Calculated properties

compound  system  method  remark  result
surface-chlorinated monoclinic HfO2(-111), Cl coverage 2.3 terminal + 6.9 bridging per nm²  one impact of a neutral 50 eV Ar atom, incident along the normal, on a line that passes 0.48 Å from Cl 1.1 Å above the top and 1.72 Å from Hf 0.6 Å below the top, slab at 0 K  RPBE on r²SCAN geometries  not checked against measurements; one trajectory, not a mean  lasting energy change (of the relaxed slab and whatever left it, at rest, over the untouched slab and the free projectile) 1.14 eV
Si(100)-(2×1) with F-saturated dimers (1 F on each dimer Si)  one impact of a neutral 5 eV F atom, incident along the normal, aimed at a point 0.1 Å from the highest Si atom, on a line that passes 0.59 Å from F 1.5 Å above the top and 0.10 Å from Si at the top, slab at 0 K  PBEsol on r²SCAN geometries  not checked against measurements; one trajectory, not a mean  lasting energy change (of the relaxed slab holding the F and whatever left it, at rest, over the untouched slab and the free projectile) -4.03 eV
trimethylsilylated α-cristobalite SiO2(101) (2.4 OSiMe3/nm², 2.4 OH/nm²)  one impact of a neutral 25 eV Ar atom, incident along the normal, on a line that passes 1.79 Å from H 0.4 Å above the top and 1.19 Å from H 0.1 Å below the top, slab at 0 K  RPBE on r²SCAN geometries  not checked against measurements; a longer run might end differently; one trajectory, not a mean  lasting energy change (of the relaxed slab and whatever left it, at rest, over the untouched slab and the free projectile) 0.42 eV
rearranged NH2/NH-functionalized a-Si3N4 surface  one impact of a neutral 5 eV Cl atom, incident along the normal, aimed at a point 0.1 Å from the highest Si atom, on a line that passes 0.60 Å from H 0.7 Å above the top and 0.66 Å from N at the top, slab at 0 K  RPBE on r²SCAN geometries  not checked against measurements; one trajectory, not a mean; a learned potential made the glass  lasting energy change (of the relaxed slab holding the Cl and whatever left it, at rest, over the untouched slab and the free projectile) -1.39 eV